4H-SiC in P63mc, Cl on C's site next to Ti on Si's site, 4H polytype, charge +1, spin 1, on the quasi-cubic site of C and the quasi-cubic site of Si, about Cs symmetry, nucleus: Si with 4 C at 1.87 to 1.90 Å, 4.8 Å from the atom with the most spin, mean of 2 alike; HSE06 (remark: the ground state is unsure; the isotropic part lacks core polarization); ²⁹Si HFC A$_{xx}$ (principal value of smallest magnitude) -13.7 MHz; intermediate-magnitude principal value of the ²⁹Si hyperfine tensor -13.9 MHz; ²⁹Si principal hyperfine coupling constant of largest magnitude -16.1 MHz
Si, $\mathrm{Sb_{Si}}$–$\mathrm{S_{Si}}$ center, charge 0, spin 1/2, about C3v symmetry, nucleus: Si with 4 Si at 2.36 Å, 4.46 Å from the atom with the most spin, mean of 3 alike; HSE06 (remark: the cell is far too small for this state; the isotropic part lacks core polarization); ²⁹Si HFC A$_{xx}$ (principal value of smallest magnitude) -13.8 MHz; intermediate-magnitude principal value of the ²⁹Si hyperfine tensor -13.9 MHz; ²⁹Si principal hyperfine coupling constant of largest magnitude -14.0 MHz
α-quartz SiO$_2$ in No. 154, $\mathrm{Hg_{Si}}$ center, charge +1, spin 3/2, about C1 symmetry, nucleus: Si with 4 O at 1.59 to 1.69 Å, 3.96 Å from the atom with the most spin; HSE06 (remark: a lower, rearranged state exists; the ground state is unsure; the isotropic part lacks core polarization); ²⁹Si HFC A$_{xx}$ (principal value of smallest magnitude) 8.96 MHz; intermediate-magnitude principal value of the ²⁹Si hyperfine tensor 9.58 MHz; ²⁹Si principal hyperfine coupling constant of largest magnitude 10.1 MHz